Simulation summary

NbMoCo8Al2 (P3m1) / hybrid DFT (HSE06) / magnetization M: 1.4 μ_B/atom
SrTi2HfO6 (P-6m2) / DFT (PBEsol) / magnetization M: 0.2 μ_B/atom
InTi4NiSe8 (F-43m), on the lattice of InCr4NiSe8 / DFT (r2SCAN) (remark: doubtful) / magnetization M: 0.2 μ_B/atom
TaV2MoO6 (R3), -1.6% biaxial strain in the (0001) plane / DFT (r2SCAN) (remark: doubtful: the cells may differ in a second way, such as a distortion that only some of them made, so their differences needn't come from the stated change) / magnetization M: 0.3 μ_B/atom
Li2CrI4 (C2/m) / hybrid DFT (HSE06) / magnetization M: 0.0 μ_B/atom
α-Co (P63/mmc) / TM / magnetization M: 1.6 μ_B/atom [expt.: saturation moment per atom 1.72 μB (bulk)]
CdMnSi (P4/nmm) / MS2 (remark: not the ground state) / magnetization M: 0.9 μ_B/atom
YNiGe (P63/mmc), lattice fixed to that of LaNiGe / MGGAC / magnetization M: 0.0 μ_B/atom
UNi2Ge2 (I4/mmm) / PBEsol+SOC (remark: not the ground state) / magnetization M: 0.3 μ_B/atom
Co2PdNi3 (P2/m) / DFT (PBEsol) / magnetization M: 0.9 μ_B/atom
ScTiFe2 (P4/mmm) / DFT (LDA) / magnetization M: 0.1 μ_B/atom
SrMnInP (P4/nmm) / r2SCAN+rVV10 / magnetization M: 1.1 μ_B/atom